First-principles data

Crystal  Space group  Case  Method  Remark  Result
(10-10) surface of AlN with one NH₂ group bonded to each outermost aluminum and one hydrogen atom to each outermost nitrogen  -  band of the rock of NH2 bonded to Al (mixed with the wag of NH2 bonded to Al; the higher in wavenumber of 2 such; one mode per cell) at the reacting site after the step N-H* + HfCl4 → N-HfCl3* + HCl, 0.9 nm² per periodic cell  rev-vdW-DF2  the product may have lower forms  harmonic wavenumber 781 cm-1
(101) surface of α-cristobalite SiO₂ with 4.9 Q³ silanols/nm²  -  band of the O-H stretch of hydrogen-bonded OH bonded to In and Si (one mode per cell) at the reacting site after the step O-H* + InMe3 → O-InMe2* + CH4, 1.6 nm² per periodic cell  rev-vdW-DF2  such values missed their lab check in r2SCAN+rVV10; the product may have lower forms  harmonic wavenumber 3425 cm-1
otherwise H-covered Si(111)  -  band of the Si-H stretch of SiH bonded to three Si (2 modes per cell) at the reacting site before the step SiH2Cl2(g) → SiHCl2* + H* (at two neighbouring top atoms (bare Si and bare Si)), 1.2 nm² cell  r²SCAN+rVV10  -  harmonic wavenumber (intensity-weighted mean) 2148 cm-1; anharmonic wavenumber (Morse estimate) 2069 cm-1; harmonic wavenumber with D in place of H 1545 cm-1
zinc-blende GaAs  F-43m  As on Ga's site next to Be on Ga's site, charge -1, Cs symmetry, local vibrational mode: the 2nd highest of 3  DFT-r2SCAN  -  harmonic wavenumber 470 cm-1; harmonic wavenumber (64-site cell, one k-point) 490 cm-1
β-Si₃N₄(0001) with NH₂ and NH coverages of 6.0 and 6.0 nm⁻²  -  band of the symmetric N-H stretch of weakly hydrogen-bonded NH2 bonded to Si (one mode per cell) at the reacting site after the step N-MoCl4* + NH3 → N-MoCl3(NH2)* + HCl (earlier: MoCl5 binds at N-H and loses Cl as HCl; one surface proton had also moved), 1.5 nm² per periodic cell  r²SCAN+rVV10  such values missed their lab check in r2SCAN+rVV10; the product may have lower forms  harmonic wavenumber 3482 cm-1; harmonic wavenumber with D in place of H 2519 cm-1
otherwise H-terminated Ge(001)-2×1  -  band of the Ge-Si stretch of SiH3 bonded to Ge (2 modes per cell) at the reacting site after the step Si2H6(g) → SiH3* + SiH3* (at the two atoms of one dimer (bare Ge and bare Ge)), 2.6 nm² per periodic cell  rev-vdW-DF2  the product may have lower forms  harmonic wavenumber (intensity-weighted mean) 332 cm-1
monoclinic ZrO2  P21/c  vacancy of O next to interstitial H, charge 0, at a 3-fold site of O, C1 symmetry, local vibrational mode: the 2nd highest of 2  HSE06 at r²SCAN's lattice  the H fills the vacancy  harmonic wavenumber 1120 cm-1
pristine Ru(0001) slab  -  band of the C-C stretch of CH bonded to two C and Ru (mixed with the bend of CH bonded to two C and Ru; the 4th highest in wavenumber of 4 such; one mode per cell) at the reacting site after the step aniline → NHPh* + H* (aniline dissociates at a bond to H), 1.0 nm² per periodic cell  rev-vdW-DF2  such values missed their lab check in r2SCAN+rVV10; the product may have lower forms  harmonic wavenumber 916 cm-1
HZO (HfZrO₄)  Pc  Hᵢ–Sc_Hf, polar orthorhombic phase, Hf and Zr in alternate (001) planes, charge -2, C1 symmetry, local vibrational mode: the 2nd highest of 3  DFT-r2SCAN  -  harmonic wavenumber 1329 cm-1; harmonic wavenumber (D in place of the defect's H) 958 cm-1
corundum (aluminum oxide)  -  Vac_Al–C_Al, charge -2, C3 symmetry, local vibrational mode: the 2nd highest of 2, mostly of atoms other than the defect's C  PBEsol at r²SCAN's lattice  its lab check passed, but had no case like this  harmonic wavenumber 1077 cm-1
2H-tungsten disulphide  -  Hᵢ, 2H polytype, at the measured lattice, charge +1, D3h symmetry, local vibrational mode: the highest of 3, 2-fold degenerate  RPBE  -  harmonic wavenumber 1580 cm-1
monoclinic hafnia  -  Sr_Hf–S_O, charge +4, at a 3-fold site of O, C1 symmetry, local vibrational mode: the highest of 3, mainly a stretch of O-S  HSE06 at r²SCAN's lattice  its lab check passed, but had no case like this  harmonic wavenumber 984 cm-1